DFT results

crystal  space group  case  method  result
SnSiGe2  P3m1  (0001) plane strained biaxially by +2%  PBE  total density of states (TDOS) at EF 0.063 states/eV per atom; strain-induced change in total energy 8.382 meV/atom; mean in-plane normal stress in the tension-positive convention 2.519 GPa
Al3PAsSb  P3m1  -  AM05  computed lowest direct bandgap 0.610 eV
VFe2BP  Cmcm  -  PBE  largest single-site spin moment (m_max) 1.220 μ_B
Ti10Ge5Si  Amm2  +3% biaxial strain in the (100) plane  PBEsol  longest Ti bond length in the first coordination shell 3.395 angstrom; perpendicular strain ε⊥ along the (100) normal -1.043 %
Co2Pd2Si3Ge  Pm  -  PBE  E_f -0.43 eV atom⁻¹
NaGdTiO4  Pbcm  -  PBE+U  magnetic moment per atom 1.00 μB/atom
MnTiAsP  P3m1  -  PBE  E_f -0.71 eV atom⁻¹
MgCuO2  Amm2  on the lattice of MgSnO2  PBE+D3(BJ)  average distance from each atom to its closest neighbor 2.067 angstrom; mean distance between the copper site and the 5 closest atoms 2.208 angstrom